compound & space group & case & theory & remark & energy of formation [eV] \\
\hline
Ag$_{10}$In$_{3}$SnSb$_{2}$ & Pm & neutral indium vacancy (next to 12 Ag), 32-atom supercell, referenced to the pure elements & PET-OMAD-S (machine-learned potential) & doubtful: a label or description may not fit the structure that was computed & 0.59 \\
BaAu3Ga2 & P6/mmm & neutral Ba vacancy, 36-atom cell, from the pure elements & r2SCAN & - & 2.14 \\
SrLa$_{2}$Ag$_{2}$Al$_{7}$ & C2/m & neutral silver vacancy, 36-atom supercell, referenced to the pure elements & HSE06 & doubtful: it includes the strain energy of another functional's geometry & 1.09 \\
La$_{3}$Rh$_{2}$C$_{2}$N$_{3}$ & I4/mmm & neutral lanthanum vacancy (6-fold site), 50-atom supercell, referenced to the pure elements & HSE06 & doubtful: it includes the strain energy of another functional's geometry & 3.94 \\